With r2SCAN+rVV10, we obtain for a short-circuited RuO2(100)/HfO2(001)/RuO2(100) capacitor with a polar Pca2_1 film and O-terminated electrodes (8 cation planes thick, rutile RuO2 strained to fit the film, abrupt single-domain model, polarization counted from cubic fluorite) (remark: not checked against measurements; an electrode reconstructed) an out-of-plane polarization in the film's middle as a share of the bulk's of 70 %.
With rev-vdW-DF2, we obtain for the CH2F2/RuAl(110) adsorption system with a bare substrate (molecular adsorption, coverage 1.00 nm⁻²) (remark: the same calculation in r2SCAN+rVV10 missed its lab check) an adsorption energy (negative if bound) of -0.21 eV.
With PBE0-D3(BJ)//ωB97X-D3(BJ), we obtain for the gas-phase ion-pair formation e⁻ + SiF4(PMe3) → SiF3(PMe3)⁺ + F⁻ + e⁻ (remark: not checked against measurements) a thermochemical threshold energy at 0 K of 7.97 eV.
With r2SCAN+rVV10, we obtain for Mo(NtBu)2(NMe2)2 adsorbed on α-cristobalite SiO2(101) with 2.4 OSiMe3 and 2.4 OH per nm² (coverage 0.61 per nm², intact) (remark: one of several forms of this termination) a net Bader charge on the adsorbate of 0.02 e and a vacuum level shift on adsorption of 0.03 eV.
With B2GP-PLYP-D3(BJ)//ωB97X-D3(BJ), we obtain for the gas-phase DEA pathway of Ga(OAc)2 with Ga(OAc)⁻ as the ionic fragment and OAc as the neutral fragment (remark: not checked against measurements) a thermochemical threshold energy at 0 K of 2.36 eV.
Calculations on gaseous TeO2F (name: fluorodioxotellurium) with binary-encounter-Bethe (BEB) theory on Hartree-Fock orbitals with an ωB97M-V threshold (remark: not checked against measurements) yield an electron-impact ionization rate coefficient (Maxwellian electrons, kT = 2 eV) of 5.3e-17 m³/s, an electron-impact ionization rate coefficient (Maxwellian electrons, kT = 3 eV) of 6.1e-16 m³/s, an electron-impact ionization rate coefficient (Maxwellian electrons, kT = 5 eV) of 5.3e-15 m³/s and an electron-impact ionization rate coefficient (Maxwellian electrons, kT = 10 eV) of 3.5e-14 m³/s.
With a collision-limit estimate on r2SCAN-D4//PBE0-D3(BJ), we obtain for the gas-phase reaction Co(OAc)3 → Co(OAc)2 + OAc (remark: not checked against measurements; the functionals disagree widely) a log10 of an upper bound on the high-pressure rate constant in s⁻¹ (200 °C) of -7.0, a log10 of an upper bound on the high-pressure rate constant in s⁻¹ (300 °C) of -2.0 and a log10 of an upper bound on the high-pressure rate constant in s⁻¹ (400 °C) of 1.5.
With HSE06, we obtain for the V_{Si}–N_{C} center in 4H-SiC (4H polytype, charge -2, spin 1/2, on the hexagonal site of C and the quasi-cubic site of Si, about C1 symmetry, nucleus: Si with 4 C at 1.83 to 1.90 Å, 1.83 Å from the atom with the most spin, the lower in isotropic coupling's size of 2 such) (remark: the isotropic part lacks core polarization) a principal ²⁹Si hyperfine value (smallest in size) of 30.7 MHz, a principal ²⁹Si hyperfine value (middle in size) of 31.4 MHz and a principal ²⁹Si hyperfine value (largest in size) of 33.8 MHz.